Simulation summary

Task: estimate the r²SCAN result for an Ir_{Pb} center in rhombohedral Pb2ZrTiO6 (R3m, No. 160) (on the 3a site with 9 O neighbours at a mean 2.77 Å) (remark: a lower state may be missing; the spin is unsure).
Answer: Ir local moment for q = +2 (PAW sphere) 1.78 Bohr magnetons, Ir local moment for q = +1 (PAW sphere) 1.34 Bohr magnetons and Ir local moment for q = 0 (PAW sphere) 0.74 Bohr magnetons